DFT-r2SCAN gives the (10-10) facet of Sm3MnGaS7 (P63) (top layer a half-occupied layer of Mn, then 2 S) (remark: 4f moments left out) an atom-projected moment m of the Mn atoms closest to the surface of 3.94 Bohr magnetons.